First-principles data

rev-vdW-DF2 gives the reaction Ta(NH2)Cp(CO)2* → TaCp(CO)2* + NH2* on N-terminated ε-TaN(10-11) (remark: further bonds break past the saddle) a length of the breaking Ta-N bond in the transition state of 2.98 Å, an imaginary frequency of the transition state (magnitude, rigid slab) of 163 1/cm, a Q<sub>ads</sub>^TS (Bader, net) of -1.69 e and a zero-point energy correction to the forward activation energy of -0.05 eV.